DFT results

When KNbO3 (Pm-3m) is measured, a = 4.023 Å (cubic) and the density is 4.634 g/cm³ (cubic perovskite, calculated from crystal structure).
Q: What does DFT-PBE give for cubic KNbO3?
A: The lattice constant a is 4.026 Å, the density is 4.582 g/cm³, the mean distance to the nearest neighbour is 2.180 Å and the mean distance from Nb to its 6 nearest neighbours is 2.013 Å.

Q: What does DFT-r2SCAN give for intermetallic Al6SnAu [No. 123] (1 + 1 superlattice)?
A: The formation energy is 0.07 eV/atom.

Task: estimate the MACE-MPA-0 (machine-learned potential) result for NiPdGe2 (nickel palladium germanide) [No. 11] (1 + 1 superlattice).
Answer: shear modulus (Hill average) 42.30 GPa, Young's modulus (Hill average) 113.0 GPa and highest zone-centre vibration of the computed cell 232.1 cm⁻¹

Task: estimate the PBE+D3(BJ) result for a freestanding sheet of GaSSbSe2 (two layers, turned 180°, Se over Sb).
Answer: computed smallest direct gap 0.950 eV

Q: What does PET-MAD-S 1.6+D3(BJ) (machine-learned potential) give for a freestanding sheet of InGaSe2 (indium gallium selenide) (two layers, turned 180°, Se over Se)?
A: The binding energy of the two layers is 0.163 J/m².

Q: What does DFT-PBE give for SrNaInHg [P4/nmm] (1 + 1 superlattice)?
A: The formation energy is -0.32 eV/atom.

Q: What does MACE-MPA-0 (machine-learned potential) give for NiCu [P-3m1]?
A: The volume is 11.4 Å³/atom.

Task: estimate the DFT-r2SCAN result for a sheet of Cd2AsBr (remark: doubtful: it includes the strain energy of another functional's geometry).
Answer: formation energy -0.44 eV/atom

Q: What does DFT-r2SCAN give for Ga3AlSb4 (gallium aluminum antimonide) [No. 38]?
A: The volume is 29.0 Å³/atom.

Task: estimate the HSE06@PBE result for a sheet of MoSeTe (two layers, turned 180°, Te over Mo) (remark: doubtful).
Answer: electron affinity 4.39 eV

Task: estimate the r²SCAN+D3(BJ) result for Sr2SeS [P4/mmm] (1 + 1 superlattice) (remark: doubtful).
Answer: mean electron effective mass 0.40 m_e

Q: What does DFT-PBE give for CoCuGaAs (cobalt copper gallium arsenide) [No. 31]?
A: The formation energy is -0.12 eV/atom.